First-principles data

Al₄Ca₅ [C2/m] | HISS | density of states within about 0.4 eV of the Fermi level: 0.510 states/eV per atom
Ti2MoRh9 [P4/mmm], neutral Rh vacancy (site 3 of 4), 48-atom cell | DFT-r2SCAN | density of states within about 0.4 eV of the Fermi level: 0.712 states/eV per atom
La2AuZnSi2 [P-6m2], Y substituting for La, 1 in 8 | r²SCAN+SOC | density of states within about 0.4 eV of the Fermi level: 0.590 states/eV per atom
CsCl-type CoGa | DFT (LDA) | density of states within about 0.4 eV of the Fermi level: 0.632 states/eV per atom
Al₄Ir₂NiRu [P4mm], Ag atom occupying an Ir lattice site (Ag(Ir)) (14-fold site), 1 in 8 | MS-PBEl | density of states within about 0.4 eV of the Fermi level: 0.294 states/eV per atom
C₂GaGeTa₄ [P6̄m2] | DFT-HSE06 | density of states within about 0.4 eV of the Fermi level: 0.307 states/eV per atom
NiAs-type STi, Cl atom occupying a S lattice site (Cl(S)), 1 in 18 | DFT-HSE06 | density of states within about 0.4 eV of the Fermi level: 0.395 states/eV per atom
BiGaGe₂Te₅ [R3m], neutral interstitial Bi (Biᵢ), 36-atom cell | DFT (LDA) | density of states within about 0.4 eV of the Fermi level: 0.348 states/eV per atom
GaTi₃Zn₂ [C2/m] | BEEF-vdW | density of states within about 0.4 eV of the Fermi level: 0.914 states/eV per atom
Ti10Ge3Si3 [P-62m], Al substituting for Si, 1 in 6 | DFT-r2SCAN | density of states within about 0.4 eV of the Fermi level: 0.652 states/eV per atom
La₂Rh₃Zn [R3̄m], neutral Rh-site vacancy (V(Rh)), 24-atom cell | DFT-PBEsol | density of states within about 0.4 eV of the Fermi level: 0.514 states/eV per atom
S₃SnTeZr [P3m1], neutral S-site vacancy (V(S)) (site 2 of 3), 24-atom cell | r²SCAN+D3(BJ) | density of states within about 0.4 eV of the Fermi level: 0.165 states/eV per atom
V6WSi [Pm-3], Mo substituting for V, 1 in 24 | DFT-PBEsol | density of states within about 0.4 eV of the Fermi level: 0.896 states/eV per atom
awaruite (FeNi₃) | vdW-DF2 | density of states within about 0.4 eV of the Fermi level: 0.986 states/eV per atom | spin polarisation near the Fermi level: -58.09 % | largest spin moment on one atom: 2.741 μB; vs lab value: ordered moment = 2.97 μB (Cu3Au type, for Fe, ordered, neutron diffraction)
Mg2ScZn9 [C2/m], neutral B interstitial, 36-atom cell | DFT-PBEsol | density of states within about 0.4 eV of the Fermi level: 0.340 states/eV per atom
Cu₈Ti [I4/mmm], Mn atom occupying a Cu lattice site (Mn(Cu)) (next to 10 Cu and 2 Ti), 1 in 24 | DFT (LDA) | density of states within about 0.4 eV of the Fermi level: 0.667 states/eV per atom | spin polarisation near the Fermi level: -13.46 % | largest spin moment on one atom: 2.383 μB
Ti₂W [P3̄m1], neutral Ti-site vacancy (V(Ti)), 27-atom cell | r²SCAN+SOC | density of states within about 0.4 eV of the Fermi level: 1.294 states/eV per atom
La₂P₂Pd₅ [P4/mmm], neutral interstitial P (Pᵢ), 36-atom cell | DFT-PBEsol | density of states within about 0.4 eV of the Fermi level: 0.327 states/eV per atom
LaN2 [I4/mmm], C substituting for N, 6.25% C | HSE03 | density of states within about 0.4 eV of the Fermi level: 0.458 states/eV per atom
2H-TaSe2 [P63/mmc], Sr substituting for Ta, 1 in 8 | DFT-r2SCAN (remark: doubtful: the cells may differ in a second way, such as a distortion that only some of them made, so their differences needn't come from the stated change) | density of states within about 0.4 eV of the Fermi level: 0.562 states/eV per atom
BiRuSc₂ [P4/mmm], Hf atom occupying a Sc lattice site (Hf(Sc)), 1 in 16 | DFT-HSE06 | density of states within about 0.4 eV of the Fermi level: 0.301 states/eV per atom
Cu₂In₃Y₃ [P31m], neutral antisite In on the Cu sublattice (In(Cu)), 24-atom cell | DFT-PBEsol | density of states within about 0.4 eV of the Fermi level: 0.615 states/eV per atom
Hf₂N₃V [P3̄m1], W atom occupying a vanadium lattice site (W(V)), 1 in 4 | HSE12s (remark: doubtful) | density of states within about 0.4 eV of the Fermi level: 0.281 states/eV per atom
Hf₂Si [I4/mcm], Pd atom occupying a Hf lattice site (Pd(Hf)), 1 in 16 | N12 | density of states within about 0.4 eV of the Fermi level: 0.586 states/eV per atom